Q: What does r2SCAN with HSE06 band edges give for N substituting for O in cristobalite-type boron arsenate in I-4 (in the growth regime where the defect forms most readily) (remark: further charges may be stable)?
A: The formation energy at the VBM for charge state +3 is 0.61 eV, the formation energy at the VBM for charge state +2 is 1.71 eV, the formation energy at the VBM for charge state +1 is 2.79 eV, the formation energy at the VBM for charge state 0 is 4.12 eV and the formation energy at the VBM for charge state -1 is 7.73 eV.

Q: What does r2SCAN+rVV10 with HSE06 band edges give for a vacancy on the Zn sublattice in AgZnInSe3 in Cm (in the growth regime where the defect forms most readily) (remark: further charges may be stable)?
A: The formation energy at the VBM for charge state -1 is 1.29 eV and the formation energy at the VBM for charge state -2 is 1.81 eV.